First-principles data

MgCd4Te5 [I-4m2] (-2% biaxial strain in the (001) plane) was studied in r2SCAN, where its calculated minimum direct energy gap equals 1.455 eV.

Ba2OsBiO6 [R-3] (at 1.5 GPa) was studied in r2SCAN (remark: not the ground state), where its volume per atom equals 15.2 Å³/atom.